Calculated properties

AgInSn in I4mm by r²SCAN -> Drude plasma energy (mean over directions) 8.918 eV, Drude plasma energy (in the basal plane) 9.409 eV, Drude plasma energy (along c) 7.844 eV, resistivity times mean free path, ρλ (mean over directions) 8.278 10⁻¹⁶ Ω m², resistivity times mean free path, ρλ (in the basal plane) 7.606 10⁻¹⁶ Ω m², resistivity times mean free path, ρλ (along c) 10.05 10⁻¹⁶ Ω m²
Ga2NAs in R3m by GGA-PBEsol (remark: doubtful) -> Drude plasma energy (mean over directions) 2.479 eV, Drude plasma energy (in the basal plane) 2.798 eV, Drude plasma energy (along c) 1.666 eV
NbGa3 in I4/mmm, +1.6% uniaxial strain along [001] by GGA-PBEsol (remark: doubtful) -> Drude plasma energy (mean over directions) 2.308 eV, Drude plasma energy (along c) 2.460 eV
Sn2Pd2AuSb in R-3m, no. 166, constrained to the AuIn2Sn2Sb lattice by GGA-PBEsol -> Drude plasma energy (mean over directions) 4.981 eV, Drude plasma energy (in the basal plane) 5.369 eV, Drude plasma energy (along c) 4.096 eV, resistivity times mean free path, ρλ (mean over directions) 14.07 10⁻¹⁶ Ω m², resistivity times mean free path, ρλ (in the basal plane) 12.82 10⁻¹⁶ Ω m², resistivity times mean free path, ρλ (along c) 17.50 10⁻¹⁶ Ω m²
NiTa3 in P4/mmm, no. 123 by GGA-PBEsol -> Drude plasma energy (mean over directions) 5.000 eV, Drude plasma energy (in the basal plane) 5.370 eV, Drude plasma energy (along c) 4.163 eV, resistivity times mean free path, ρλ (mean over directions) 8.783 10⁻¹⁶ Ω m², resistivity times mean free path, ρλ (in the basal plane) 7.310 10⁻¹⁶ Ω m², resistivity times mean free path, ρλ (along c) 14.71 10⁻¹⁶ Ω m²
PdSr2 in I4/mmm, no. 139 by r²SCAN -> Drude plasma energy (mean over directions) 3.223 eV, Drude plasma energy (in the basal plane) 2.961 eV, Drude plasma energy (along c) 3.692 eV, resistivity times mean free path, ρλ (mean over directions) 25.91 10⁻¹⁶ Ω m², resistivity times mean free path, ρλ (in the basal plane) 28.36 10⁻¹⁶ Ω m², resistivity times mean free path, ρλ (along c) 22.09 10⁻¹⁶ Ω m²
BaAlZn2Ga2 in P-3m1 by GGA-PBEsol -> Drude plasma energy (mean over directions) 5.713 eV, Drude plasma energy (in the basal plane) 6.527 eV, Drude plasma energy (along c) 3.568 eV, resistivity times mean free path, ρλ (mean over directions) 13.09 10⁻¹⁶ Ω m², resistivity times mean free path, ρλ (in the basal plane) 10.51 10⁻¹⁶ Ω m², resistivity times mean free path, ρλ (along c) 25.70 10⁻¹⁶ Ω m²
PtWTi2 in Fm-3m, no. 225 by GGA-PBEsol -> Drude plasma energy (mean over directions) 3.034 eV, resistivity times mean free path, ρλ (mean over directions) 24.75 10⁻¹⁶ Ω m², Poisson's ratio (Hill average) 0.302, longitudinal speed of sound in a polycrystal 5.191 km/s, transverse speed of sound in a polycrystal 2.766 km/s, elastic Debye temperature 372.1 K
Pt3Cd in Pm-3m, on the lattice of Pt3In by GGA-PBEsol -> Drude plasma energy (mean over directions) 6.252 eV, resistivity times mean free path, ρλ (mean over directions) 6.721 10⁻¹⁶ Ω m²
ZnRhNiTa in I-4m2, no. 119 by r²SCAN (remark: doubtful) -> Drude plasma energy (mean over directions) 1.651 eV, Drude plasma energy (in the basal plane) 1.810 eV, resistivity times mean free path, ρλ (mean over directions) 89.40 10⁻¹⁶ Ω m², resistivity times mean free path, ρλ (in the basal plane) 77.42 10⁻¹⁶ Ω m²
W3Ti2Ta in Amm2, no. 38 by r²SCAN (remark: doubtful) -> Drude plasma energy (mean over directions) 5.467 eV
AgCuO2 in C2/m by GGA-PBEsol (remark: doubtful) -> Drude plasma energy (mean over directions) 2.098 eV
ZnAu3 in Pm-3m, no. 221 by GGA-PBEsol -> Drude plasma energy (mean over directions) 7.710 eV, resistivity times mean free path, ρλ (mean over directions) 8.935 10⁻¹⁶ Ω m², Poisson's ratio (Hill average) 0.435, longitudinal speed of sound in a polycrystal 3.351 km/s, transverse speed of sound in a polycrystal 1.139 km/s, elastic Debye temperature 152.2 K
GaCuBa in P-6m2, no. 187, constrained to the BaPdGa lattice by r²SCAN (remark: doubtful) -> Drude plasma energy (mean over directions) 4.125 eV, Drude plasma energy (in the basal plane) 4.262 eV
Al2AgAu in P4/mmm, no. 123 by GGA-PBEsol -> Drude plasma energy (mean over directions) 8.030 eV, Drude plasma energy (in the basal plane) 8.961 eV, Drude plasma energy (along c) 5.729 eV, resistivity times mean free path, ρλ (mean over directions) 9.525 10⁻¹⁶ Ω m², resistivity times mean free path, ρλ (in the basal plane) 7.829 10⁻¹⁶ Ω m², resistivity times mean free path, ρλ (along c) 16.81 10⁻¹⁶ Ω m²
AgRuBa2C in P4/mmm, no. 123 by r²SCAN -> Drude plasma energy (mean over directions) 3.748 eV, Drude plasma energy (in the basal plane) 1.649 eV, Drude plasma energy (along c) 6.059 eV, resistivity times mean free path, ρλ (mean over directions) 20.28 10⁻¹⁶ Ω m², resistivity times mean free path, ρλ (in the basal plane) 75.74 10⁻¹⁶ Ω m², resistivity times mean free path, ρλ (along c) 8.227 10⁻¹⁶ Ω m²